DFT results

K2NiF4-type calcium orthosilicate, Se at the Si position (Se_Si), 1 of 5 replaced
functional: HSE06
substitution energy E_sub: 9.13 eV

MgScSe2 in P-3m1, N substituting for Se (next to 3 Mg and 3 Sc), 1 in 18
functional: SevenNet-0 (machine-learned potential)
substitution energy E_sub: 0.48 eV